Simulation summary

| Compound | Symmetry | System | Method | Remark | Conduction-band effective mass [mₑ] |
|---|---|---|---|---|---|
| orthorhombic Bi2PbSnO6 | Pmm2, #25 | - | PBE | - | 0.54 |
| KYS2 | R-3m | +1.5% uniaxial strain along [11-20], other dimensions held | r2SCAN | doubtful | 0.59 |